Simulation summary

At the SevenNet-0 (machine-learned potential) level, a rhombohedral AsGaInSb(112̄0) slab (R3m) (4.4-Å-thick slab) shows a surface energy of 0.3 J m-2.
At the r2SCAN level, a cubic Fe₃Ge(111) slab (Pm3̄m) (10.5-Å-thick slab) (remark: doubtful: it includes the strain energy of another functional's geometry) shows a surface energy of 1.8 J m-2.
According to PBEsol, a hcp metallic rhodium(0001) slab (4.4-Å-thick slab) has a surface energy of 2.4 J m-2.
At the RPBE level, a trigonal C₂SiTi(112̄0) slab (P3m1) (4.9-Å-thick slab) (remark: doubtful: it includes the strain energy of another functional's geometry) shows a surface energy of 1.8 J m-2.
At the revPBE level, a monoclinic ClCu₂N(100) slab (C2) (7.1-Å-thick slab) (remark: doubtful: it includes the strain energy of another functional's geometry) shows a surface energy of 0.5 J m-2.
At the vdW-DF2 level, the (101) surface of Ba3In2O6 (I4/mmm) (12.4 Å film) (remark: doubtful: it includes the strain energy of another functional's geometry) shows a surface energy of 0.7 J m-2.
At the PET-MAD-S 1.6 (machine-learned potential) level, a matlockite-type BaClF(100) slab (11.1-Å-thick slab) shows a surface energy of 0.5 J m-2.
At the PET-OMAD-S (machine-learned potential) level, a tetragonal BaGeLi₂S₄(100) slab (I4̄2m) (16.7-Å-thick slab) shows a surface energy of 0.4 J m-2.
At the PW91 level, a rhombohedral Al₃As₅GaIn(112̄0) slab (R3m) (6.2-Å-thick slab) (remark: doubtful: it includes the strain energy of another functional's geometry) shows a surface energy of 0.7 J m-2.
According to LDA, an orthorhombic GeNi₂Si(010) slab (Pmc2₁) (11.2-Å-thick slab) has a surface energy of 2.4 J m-2.
At the PET-OMat-S (machine-learned potential) level, a hexagonal AgCo(101̄0) slab (P6₃/mmc) (9.2-Å-thick slab) (remark: doubtful) shows a surface energy of 0.7 J m-2.
According to PBE, a C49 titanium disilicide(001) slab (5.4-Å-thick slab) has a surface energy of 1.7 J m-2.
At the PET-MAD-S 1.6 (machine-learned potential) level, a fluorite strontium fluoride(110) slab (10.0-Å-thick slab) shows a surface energy of 0.7 J m-2. Measurements on SrF2 (fluorite, Fm-3m) find a surface energy of 0.42 J/m² (controlled cleavage).
According to rigid-ion Morse (force field), a (0001)-oriented surface of trigonal scandium(III) oxide (Sc₂O₃) (P3̄m1) (16.6-Å-thick slab) has a surface energy of 0.5 J m-2.
According to SevenNet-0 (machine-learned potential), a monoclinic AgF₄H₂Na(010) slab (C2/m) (5.3-Å-thick slab) has a surface energy of 0.2 J m-2.
According to PET-OMat-S (machine-learned potential), the (100) surface of PtNi2 (I4/mmm) (5.3 Å film) has a surface energy of 2.1 J m-2.